Calculated properties

## the gas-phase protolysis RuClF(CO)3 + HF → RuF2(CO)3 + HCl
collision-limit rate theory on r2SCAN-D4//ωB97X-D3(BJ) results
remark: the same calculation in ωB97M-V missed its lab check on rates; no saddle was found, and the real rate may be far lower
log10 of an upper limit on the rate constant (cm³ molecule⁻¹ s⁻¹) at 100 °C in the high-pressure limit: -15.5
log10 of an upper limit on the rate constant (cm³ molecule⁻¹ s⁻¹) at 200 °C in the high-pressure limit: -14.2
log10 of an upper limit on the rate constant (cm³ molecule⁻¹ s⁻¹) at 300 °C in the high-pressure limit: -13.3
log10 of an upper limit on the rate constant (cm³ molecule⁻¹ s⁻¹) at 400 °C in the high-pressure limit: -12.7

## the gas-phase ligand exchange HfHCl3 + AlH3 → HfH2Cl2 + AlH2Cl
collision-limit rate theory on r2SCAN-D4//ωB97X-D3(BJ) results
remark: not checked against measurements; no saddle was found, and the real rate may be far lower; the pair may be trapped as a complex
log10 of an upper limit on the rate constant (cm³ molecule⁻¹ s⁻¹) at 100 °C in the high-pressure limit: -15.5
log10 of an upper limit on the rate constant (cm³ molecule⁻¹ s⁻¹) at 200 °C in the high-pressure limit: -13.9
log10 of an upper limit on the rate constant (cm³ molecule⁻¹ s⁻¹) at 300 °C in the high-pressure limit: -12.9
log10 of an upper limit on the rate constant (cm³ molecule⁻¹ s⁻¹) at 400 °C in the high-pressure limit: -12.1

## the gas-phase protolysis Ta(OH)3F2 + H2O → Ta(OH)4F + HF
collision-limit rate theory on PBE0-D3(BJ)//ωB97X-D3(BJ) results
remark: the same calculation in ωB97M-V missed its lab check on rates; no saddle was found, and the real rate may be far lower
log10 of an upper limit on the rate constant (cm³ molecule⁻¹ s⁻¹) at 100 °C in the high-pressure limit: -15.3
log10 of an upper limit on the rate constant (cm³ molecule⁻¹ s⁻¹) at 200 °C in the high-pressure limit: -14.2
log10 of an upper limit on the rate constant (cm³ molecule⁻¹ s⁻¹) at 300 °C in the high-pressure limit: -13.4
log10 of an upper limit on the rate constant (cm³ molecule⁻¹ s⁻¹) at 400 °C in the high-pressure limit: -12.8

## the gas-phase ligand exchange Ta(N(CH3)2)5 + Al(CH3)3 → Ta(N(CH3)2)4(CH3) + Al(N(CH3)2)(CH3)2
collision-limit rate theory on r2SCAN-D4//ωB97X-D3(BJ) results
remark: not checked against measurements; no saddle was found, and the real rate may be far lower
log10 of an upper limit on the rate constant (cm³ molecule⁻¹ s⁻¹) at 100 °C in the high-pressure limit: -9.6
log10 of an upper limit on the rate constant (cm³ molecule⁻¹ s⁻¹) at 200 °C in the high-pressure limit: -9.5
log10 of an upper limit on the rate constant (cm³ molecule⁻¹ s⁻¹) at 300 °C in the high-pressure limit: -9.5
log10 of an upper limit on the rate constant (cm³ molecule⁻¹ s⁻¹) at 400 °C in the high-pressure limit: -9.4

## gas-phase ligand exchange between TiHI$_3$ and BH$_3$ to form TiH$_2$I$_2$ and BH$_2$I
collision-limit rate theory on PW6B95-D3(BJ)//ωB97X-D3(BJ) results
remark: not checked against measurements; no saddle was found, and the real rate may be far lower; the pair may be trapped as a complex
log10 of an upper limit on the rate constant (cm³ molecule⁻¹ s⁻¹) at 100 °C in the high-pressure limit: -24.8
log10 of an upper limit on the rate constant (cm³ molecule⁻¹ s⁻¹) at 200 °C in the high-pressure limit: -21.2
log10 of an upper limit on the rate constant (cm³ molecule⁻¹ s⁻¹) at 300 °C in the high-pressure limit: -18.8
log10 of an upper limit on the rate constant (cm³ molecule⁻¹ s⁻¹) at 400 °C in the high-pressure limit: -17.1

## formation of Al(SiH$_2$Cl)(CH$_3$)$_2$ from AlH(CH$_3$)$_2$ and SiHCl via gas-phase insertion
collision theory for hard spheres 5 Å across results
remark: not checked against measurements; no saddle was found, and the real rate may be far lower; may be far slower at low pressure
log10 of an upper limit on the rate constant (cm³ molecule⁻¹ s⁻¹) at 100 °C in the high-pressure limit: -9.4
log10 of an upper limit on the rate constant (cm³ molecule⁻¹ s⁻¹) at 200 °C in the high-pressure limit: -9.3
log10 of an upper limit on the rate constant (cm³ molecule⁻¹ s⁻¹) at 300 °C in the high-pressure limit: -9.3
log10 of an upper limit on the rate constant (cm³ molecule⁻¹ s⁻¹) at 400 °C in the high-pressure limit: -9.3

## gas-phase ligand exchange between TiHBr$_3$ and BH$_3$ to form TiH$_2$Br$_2$ and BH$_2$Br
collision-limit rate theory on ωB97M-V//ωB97X-D3(BJ) results
remark: not checked against measurements; no saddle was found, and the real rate may be far lower; the pair may be trapped as a complex
log10 of an upper limit on the rate constant (cm³ molecule⁻¹ s⁻¹) at 100 °C in the high-pressure limit: -22.3
log10 of an upper limit on the rate constant (cm³ molecule⁻¹ s⁻¹) at 200 °C in the high-pressure limit: -19.2
log10 of an upper limit on the rate constant (cm³ molecule⁻¹ s⁻¹) at 300 °C in the high-pressure limit: -17.2
log10 of an upper limit on the rate constant (cm³ molecule⁻¹ s⁻¹) at 400 °C in the high-pressure limit: -15.8

## gas-phase reaction YCl$_3$ + CH$_3$OH → Y(CH$_3$O)Cl$_2$ + HCl
collision-limit rate theory on CCSD(T)//ωB97X-D3(BJ) results
remark: the same calculation in ωB97M-V missed its lab check on rates; no saddle was found, and the real rate may be far lower; the pair may be trapped as a complex
log10 of an upper limit on the rate constant (cm³ molecule⁻¹ s⁻¹) at 100 °C in the high-pressure limit: -13.0
log10 of an upper limit on the rate constant (cm³ molecule⁻¹ s⁻¹) at 200 °C in the high-pressure limit: -12.3
log10 of an upper limit on the rate constant (cm³ molecule⁻¹ s⁻¹) at 300 °C in the high-pressure limit: -11.8
log10 of an upper limit on the rate constant (cm³ molecule⁻¹ s⁻¹) at 400 °C in the high-pressure limit: -11.4

## the gas-phase ligand exchange Ta(CH3O)5 + Zn(C2H5)2 → Ta(C2H5)(CH3O)4 + Zn(C2H5)(CH3O)
collision-limit rate theory on PW6B95-D3(BJ)//ωB97X-D3(BJ) results
remark: not checked against measurements; no saddle was found, and the real rate may be far lower
log10 of an upper limit on the rate constant (cm³ molecule⁻¹ s⁻¹) at 100 °C in the high-pressure limit: -19.3
log10 of an upper limit on the rate constant (cm³ molecule⁻¹ s⁻¹) at 200 °C in the high-pressure limit: -17.1
log10 of an upper limit on the rate constant (cm³ molecule⁻¹ s⁻¹) at 300 °C in the high-pressure limit: -15.6
log10 of an upper limit on the rate constant (cm³ molecule⁻¹ s⁻¹) at 400 °C in the high-pressure limit: -14.5

## gas-phase ligand exchange between Zr(CH$_3$)$_2$Cl$_2$ and Al(CH$_3$)$_3$ to form Zr(CH$_3$)$_3$Cl and Al(CH$_3$)$_2$Cl
collision-limit rate theory on r2SCAN-D4//ωB97X-D3(BJ) results
remark: not checked against measurements; no saddle was found, and the real rate may be far lower
log10 of an upper limit on the rate constant (cm³ molecule⁻¹ s⁻¹) at 100 °C in the high-pressure limit: -14.0
log10 of an upper limit on the rate constant (cm³ molecule⁻¹ s⁻¹) at 200 °C in the high-pressure limit: -12.8
log10 of an upper limit on the rate constant (cm³ molecule⁻¹ s⁻¹) at 300 °C in the high-pressure limit: -12.1
log10 of an upper limit on the rate constant (cm³ molecule⁻¹ s⁻¹) at 400 °C in the high-pressure limit: -11.5

## gas-phase abstraction Si(CH3)3(N(CH3)2) + Br → Si(CH3)3(N(CH2)(CH3)) + HBr
collision-limit rate theory on ωB97M-V//ωB97X-D3(BJ) results
remark: no saddle was found, and the real rate may be far lower
log10 of an upper limit on the rate constant (cm³ molecule⁻¹ s⁻¹) at 100 °C in the high-pressure limit: -10.4
log10 of an upper limit on the rate constant (cm³ molecule⁻¹ s⁻¹) at 200 °C in the high-pressure limit: -9.9
log10 of an upper limit on the rate constant (cm³ molecule⁻¹ s⁻¹) at 300 °C in the high-pressure limit: -9.6
log10 of an upper limit on the rate constant (cm³ molecule⁻¹ s⁻¹) at 400 °C in the high-pressure limit: -9.5

## gas-phase reaction ZrH$_3$Cl + H$_2$ → ZrH$_4$ + HCl
collision-limit rate theory on ωB97M-V//ωB97X-D3(BJ) results
remark: this method missed its lab check on rates; no saddle was found, and the real rate may be far lower
log10 of an upper limit on the rate constant (cm³ molecule⁻¹ s⁻¹) at 100 °C in the high-pressure limit: -38.2
log10 of an upper limit on the rate constant (cm³ molecule⁻¹ s⁻¹) at 200 °C in the high-pressure limit: -32.0
log10 of an upper limit on the rate constant (cm³ molecule⁻¹ s⁻¹) at 300 °C in the high-pressure limit: -28.0
log10 of an upper limit on the rate constant (cm³ molecule⁻¹ s⁻¹) at 400 °C in the high-pressure limit: -25.1

## gas-phase reaction ZrF$_4$ + H$_2$O$_2$ → Zr(OOH)F$_3$ + HF
collision-limit rate theory on r2SCAN-D4//ωB97X-D3(BJ) results
remark: the same calculation in ωB97M-V missed its lab check on rates; no saddle was found, and the real rate may be far lower
log10 of an upper limit on the rate constant (cm³ molecule⁻¹ s⁻¹) at 100 °C in the high-pressure limit: -13.1
log10 of an upper limit on the rate constant (cm³ molecule⁻¹ s⁻¹) at 200 °C in the high-pressure limit: -12.3
log10 of an upper limit on the rate constant (cm³ molecule⁻¹ s⁻¹) at 300 °C in the high-pressure limit: -11.8
log10 of an upper limit on the rate constant (cm³ molecule⁻¹ s⁻¹) at 400 °C in the high-pressure limit: -11.4

## gas-phase reaction CuI + H$_2$O$_2$ → Cu(OOH) + HI
collision-limit rate theory on ωB97M-V//ωB97X-D3(BJ) results
remark: this method missed its lab check on rates; no saddle was found, and the real rate may be far lower
log10 of an upper limit on the rate constant (cm³ molecule⁻¹ s⁻¹) at 100 °C in the high-pressure limit: -31.1
log10 of an upper limit on the rate constant (cm³ molecule⁻¹ s⁻¹) at 200 °C in the high-pressure limit: -26.4
log10 of an upper limit on the rate constant (cm³ molecule⁻¹ s⁻¹) at 300 °C in the high-pressure limit: -23.3
log10 of an upper limit on the rate constant (cm³ molecule⁻¹ s⁻¹) at 400 °C in the high-pressure limit: -21.1

## the gas-phase ligand exchange TiHI3 + AlH3 → TiH2I2 + AlH2I
collision-limit rate theory on ωB97M-V//ωB97X-D3(BJ) results
remark: not checked against measurements; no saddle was found, and the real rate may be far lower; the pair may be trapped as a complex
log10 of an upper limit on the rate constant (cm³ molecule⁻¹ s⁻¹) at 100 °C in the high-pressure limit: -12.2
log10 of an upper limit on the rate constant (cm³ molecule⁻¹ s⁻¹) at 200 °C in the high-pressure limit: -11.2
log10 of an upper limit on the rate constant (cm³ molecule⁻¹ s⁻¹) at 300 °C in the high-pressure limit: -10.5
log10 of an upper limit on the rate constant (cm³ molecule⁻¹ s⁻¹) at 400 °C in the high-pressure limit: -10.1

## the gas-phase ligand exchange TaH3Cl2 + AlH3 → TaH4Cl + AlH2Cl
collision-limit rate theory on PBE0-D3(BJ)//ωB97X-D3(BJ) results
remark: not checked against measurements; no saddle was found, and the real rate may be far lower; the pair may be trapped as a complex
log10 of an upper limit on the rate constant (cm³ molecule⁻¹ s⁻¹) at 100 °C in the high-pressure limit: -15.1
log10 of an upper limit on the rate constant (cm³ molecule⁻¹ s⁻¹) at 200 °C in the high-pressure limit: -13.6
log10 of an upper limit on the rate constant (cm³ molecule⁻¹ s⁻¹) at 300 °C in the high-pressure limit: -12.6
log10 of an upper limit on the rate constant (cm³ molecule⁻¹ s⁻¹) at 400 °C in the high-pressure limit: -12.0

## gas-phase ligand exchange between AlHF$_2$ and BH$_3$ to form AlH$_2$F and BH$_2$F
collision-limit rate theory on PBE0-D3(BJ)//ωB97X-D3(BJ) results
remark: not checked against measurements; no saddle was found, and the real rate may be far lower; the pair may be trapped as a complex
log10 of an upper limit on the rate constant (cm³ molecule⁻¹ s⁻¹) at 100 °C in the high-pressure limit: -13.1
log10 of an upper limit on the rate constant (cm³ molecule⁻¹ s⁻¹) at 200 °C in the high-pressure limit: -12.1
log10 of an upper limit on the rate constant (cm³ molecule⁻¹ s⁻¹) at 300 °C in the high-pressure limit: -11.5
log10 of an upper limit on the rate constant (cm³ molecule⁻¹ s⁻¹) at 400 °C in the high-pressure limit: -11.1

## gas-phase reaction RhClF$_2$ + HF → RhF$_3$ + HCl
collision-limit rate theory on ωB97M-V//ωB97X-D3(BJ) results
remark: this method missed its lab check on rates; no saddle was found, and the real rate may be far lower
log10 of an upper limit on the rate constant (cm³ molecule⁻¹ s⁻¹) at 100 °C in the high-pressure limit: -20.4
log10 of an upper limit on the rate constant (cm³ molecule⁻¹ s⁻¹) at 200 °C in the high-pressure limit: -18.0
log10 of an upper limit on the rate constant (cm³ molecule⁻¹ s⁻¹) at 300 °C in the high-pressure limit: -16.4
log10 of an upper limit on the rate constant (cm³ molecule⁻¹ s⁻¹) at 400 °C in the high-pressure limit: -15.3

## gas-phase protonolysis SnCl2 + (CH3)2NNH2 → Sn(CH3N(CH3)NH)Cl + HCl
collision-limit rate theory on r2SCAN-D4//ωB97X-D3(BJ) results
remark: the same calculation in ωB97M-V missed its lab check on rates; no saddle was found, and the real rate may be far lower
log10 of an upper limit on the rate constant (cm³ molecule⁻¹ s⁻¹) at 100 °C in the high-pressure limit: -20.7
log10 of an upper limit on the rate constant (cm³ molecule⁻¹ s⁻¹) at 200 °C in the high-pressure limit: -18.7
log10 of an upper limit on the rate constant (cm³ molecule⁻¹ s⁻¹) at 300 °C in the high-pressure limit: -17.4
log10 of an upper limit on the rate constant (cm³ molecule⁻¹ s⁻¹) at 400 °C in the high-pressure limit: -16.4

## Zr(N(CH$_3$)$_2$)4(g) + HCl(g) → Zr(N(CH$_3$)$_2$)3Cl(g) + HN(CH$_3$)$_2$(g)
collision theory for hard spheres 5 Å across results
remark: not checked against measurements; no saddle was found, and the real rate may be far lower
log10 of an upper limit on the rate constant (cm³ molecule⁻¹ s⁻¹) at 100 °C in the high-pressure limit: -9.4
log10 of an upper limit on the rate constant (cm³ molecule⁻¹ s⁻¹) at 200 °C in the high-pressure limit: -9.4
log10 of an upper limit on the rate constant (cm³ molecule⁻¹ s⁻¹) at 300 °C in the high-pressure limit: -9.3
log10 of an upper limit on the rate constant (cm³ molecule⁻¹ s⁻¹) at 400 °C in the high-pressure limit: -9.3

## gas-phase ligand exchange between PtF$_6$ and Al(CH$_3$)$_2$Cl to form PtClF$_5$ and Al(CH$_3$)$_2$F
collision theory for hard spheres 5 Å across results
remark: not checked against measurements; no saddle was found, and the real rate may be far lower; the pair may be trapped as a complex
log10 of an upper limit on the rate constant (cm³ molecule⁻¹ s⁻¹) at 100 °C in the high-pressure limit: -9.6
log10 of an upper limit on the rate constant (cm³ molecule⁻¹ s⁻¹) at 200 °C in the high-pressure limit: -9.5
log10 of an upper limit on the rate constant (cm³ molecule⁻¹ s⁻¹) at 300 °C in the high-pressure limit: -9.5
log10 of an upper limit on the rate constant (cm³ molecule⁻¹ s⁻¹) at 400 °C in the high-pressure limit: -9.5

## formation of Rh(SiHCl$_2$)(CO)$_2$ from RhCl(CO)$_2$ and SiHCl via gas-phase insertion
collision theory for hard spheres 5 Å across results
remark: not checked against measurements; no saddle was found, and the real rate may be far lower; may be far slower at low pressure
log10 of an upper limit on the rate constant (cm³ molecule⁻¹ s⁻¹) at 100 °C in the high-pressure limit: -9.5
log10 of an upper limit on the rate constant (cm³ molecule⁻¹ s⁻¹) at 200 °C in the high-pressure limit: -9.4
log10 of an upper limit on the rate constant (cm³ molecule⁻¹ s⁻¹) at 300 °C in the high-pressure limit: -9.4
log10 of an upper limit on the rate constant (cm³ molecule⁻¹ s⁻¹) at 400 °C in the high-pressure limit: -9.4

## gas-phase ligand exchange MnCp2 + Al(CH3)3 → Mn(CH3)Cp + Al(CH3)2Cp
collision-limit rate theory on r2SCAN-D4//ωB97X-D3(BJ) results
remark: not checked against measurements; no saddle was found, and the real rate may be far lower; a ground state's spin is unsure
log10 of an upper limit on the rate constant (cm³ molecule⁻¹ s⁻¹) at 100 °C in the high-pressure limit: -16.2
log10 of an upper limit on the rate constant (cm³ molecule⁻¹ s⁻¹) at 200 °C in the high-pressure limit: -14.7
log10 of an upper limit on the rate constant (cm³ molecule⁻¹ s⁻¹) at 300 °C in the high-pressure limit: -13.7
log10 of an upper limit on the rate constant (cm³ molecule⁻¹ s⁻¹) at 400 °C in the high-pressure limit: -12.9

## gas-phase oxidative addition TaHCp2 + SiH4 → TaH2(SiH3)Cp2
collision theory for hard spheres 5 Å across results
remark: not checked against measurements; no saddle was found, and the real rate may be far lower; needs a change of spin, so may be far slower; another path, which needs no crossing of spins, may set the rate; may be far slower at low pressure
base-10 logarithm of an upper bound to the singlet-path bimolecular rate constant in cm³ molecule⁻¹ s⁻¹ at 100 °C in the high-pressure limit: -9.4
base-10 logarithm of an upper bound to the singlet-path bimolecular rate constant in cm³ molecule⁻¹ s⁻¹ at 200 °C in the high-pressure limit: -9.3
base-10 logarithm of an upper bound to the singlet-path bimolecular rate constant in cm³ molecule⁻¹ s⁻¹ at 300 °C in the high-pressure limit: -9.3
base-10 logarithm of an upper bound to the singlet-path bimolecular rate constant in cm³ molecule⁻¹ s⁻¹ at 400 °C in the high-pressure limit: -9.3

## the gas-phase oxidative addition Rh(Me-amd)(CO) + SiH2Cl2 → RhH(Me-amd)(SiHCl2)(CO), Me-amd: N,N'-dimethylacetamidinate
collision theory for hard spheres 5 Å across results
remark: not checked against measurements; no saddle was found, and the real rate may be far lower; may be far slower at low pressure
log10 of an upper limit on the rate constant (cm³ molecule⁻¹ s⁻¹) at 100 °C in the high-pressure limit: -9.6
log10 of an upper limit on the rate constant (cm³ molecule⁻¹ s⁻¹) at 200 °C in the high-pressure limit: -9.5
log10 of an upper limit on the rate constant (cm³ molecule⁻¹ s⁻¹) at 300 °C in the high-pressure limit: -9.5
log10 of an upper limit on the rate constant (cm³ molecule⁻¹ s⁻¹) at 400 °C in the high-pressure limit: -9.4

## gas-phase ligand exchange between Sn(C$_2$H$_5$)Cl and Zn(C$_2$H$_5$)$_2$ to form Sn(C$_2$H$_5$)$_2$ and Zn(C$_2$H$_5$)Cl
collision-limit rate theory on CCSD(T)//ωB97X-D3(BJ) results
remark: not checked against measurements; no saddle was found, and the real rate may be far lower
log10 of an upper limit on the rate constant (cm³ molecule⁻¹ s⁻¹) at 100 °C in the high-pressure limit: -10.0
log10 of an upper limit on the rate constant (cm³ molecule⁻¹ s⁻¹) at 200 °C in the high-pressure limit: -10.1
log10 of an upper limit on the rate constant (cm³ molecule⁻¹ s⁻¹) at 300 °C in the high-pressure limit: -10.1
log10 of an upper limit on the rate constant (cm³ molecule⁻¹ s⁻¹) at 400 °C in the high-pressure limit: -10.1

## gas-phase reaction TiH$_3$I + H$_2$ → TiH$_4$ + HI
collision-limit rate theory on PBE0-D3(BJ)//ωB97X-D3(BJ) results
remark: the same calculation in ωB97M-V missed its lab check on rates; no saddle was found, and the real rate may be far lower
log10 of an upper limit on the rate constant (cm³ molecule⁻¹ s⁻¹) at 100 °C in the high-pressure limit: -35.2
log10 of an upper limit on the rate constant (cm³ molecule⁻¹ s⁻¹) at 200 °C in the high-pressure limit: -29.6
log10 of an upper limit on the rate constant (cm³ molecule⁻¹ s⁻¹) at 300 °C in the high-pressure limit: -26.0
log10 of an upper limit on the rate constant (cm³ molecule⁻¹ s⁻¹) at 400 °C in the high-pressure limit: -23.5

## the gas-phase protolysis AlF3 + CH3SH → Al(CH3S)F2 + HF
collision-limit rate theory on PBE0-D3(BJ)//ωB97X-D3(BJ) results
remark: the same calculation in ωB97M-V missed its lab check on rates; no saddle was found, and the real rate may be far lower
log10 of an upper limit on the rate constant (cm³ molecule⁻¹ s⁻¹) at 100 °C in the high-pressure limit: -18.4
log10 of an upper limit on the rate constant (cm³ molecule⁻¹ s⁻¹) at 200 °C in the high-pressure limit: -16.5
log10 of an upper limit on the rate constant (cm³ molecule⁻¹ s⁻¹) at 300 °C in the high-pressure limit: -15.3
log10 of an upper limit on the rate constant (cm³ molecule⁻¹ s⁻¹) at 400 °C in the high-pressure limit: -14.4

## gas-phase ligand exchange between TaH$_2$(CH$_3$)Cl$_2$ and AlH$_3$ to form TaH$_3$Cl$_2$ and AlH$_2$(CH$_3$)
collision-limit rate theory on CCSD(T)//ωB97X-D3(BJ) results
remark: not checked against measurements; no saddle was found, and the real rate may be far lower; the pair may be trapped as a complex
log10 of an upper limit on the rate constant (cm³ molecule⁻¹ s⁻¹) at 100 °C in the high-pressure limit: -9.4
log10 of an upper limit on the rate constant (cm³ molecule⁻¹ s⁻¹) at 200 °C in the high-pressure limit: -9.3
log10 of an upper limit on the rate constant (cm³ molecule⁻¹ s⁻¹) at 300 °C in the high-pressure limit: -9.3
log10 of an upper limit on the rate constant (cm³ molecule⁻¹ s⁻¹) at 400 °C in the high-pressure limit: -9.2

## gas-phase ligand exchange between HfHI$_3$ and BH$_3$ to form HfH$_2$I$_2$ and BH$_2$I
collision-limit rate theory on CCSD(T)//ωB97X-D3(BJ) results
remark: not checked against measurements; no saddle was found, and the real rate may be far lower; the pair may be trapped as a complex
log10 of an upper limit on the rate constant (cm³ molecule⁻¹ s⁻¹) at 100 °C in the high-pressure limit: -26.4
log10 of an upper limit on the rate constant (cm³ molecule⁻¹ s⁻¹) at 200 °C in the high-pressure limit: -22.4
log10 of an upper limit on the rate constant (cm³ molecule⁻¹ s⁻¹) at 300 °C in the high-pressure limit: -19.8
log10 of an upper limit on the rate constant (cm³ molecule⁻¹ s⁻¹) at 400 °C in the high-pressure limit: -17.9

## bimolecular gas-phase abstraction step CH$_3$ + RhH(PF$_3$)$_4$ → CH$_4$ + Rh(PF$_3$)$_4$
collision theory for hard spheres 5 Å across results
remark: not checked against measurements; no saddle was found, and the real rate may be far lower
log10 of an upper limit on the rate constant (cm³ molecule⁻¹ s⁻¹) at 100 °C in the high-pressure limit: -9.2
log10 of an upper limit on the rate constant (cm³ molecule⁻¹ s⁻¹) at 200 °C in the high-pressure limit: -9.2
log10 of an upper limit on the rate constant (cm³ molecule⁻¹ s⁻¹) at 300 °C in the high-pressure limit: -9.1
log10 of an upper limit on the rate constant (cm³ molecule⁻¹ s⁻¹) at 400 °C in the high-pressure limit: -9.1

## the gas-phase protolysis TaH3Br2 + H2 → TaH4Br + HBr
collision-limit rate theory on r2SCAN-D4//ωB97X-D3(BJ) results
remark: the same calculation in ωB97M-V missed its lab check on rates; no saddle was found, and the real rate may be far lower
log10 of an upper limit on the rate constant (cm³ molecule⁻¹ s⁻¹) at 100 °C in the high-pressure limit: -36.5
log10 of an upper limit on the rate constant (cm³ molecule⁻¹ s⁻¹) at 200 °C in the high-pressure limit: -30.4
log10 of an upper limit on the rate constant (cm³ molecule⁻¹ s⁻¹) at 300 °C in the high-pressure limit: -26.5
log10 of an upper limit on the rate constant (cm³ molecule⁻¹ s⁻¹) at 400 °C in the high-pressure limit: -23.7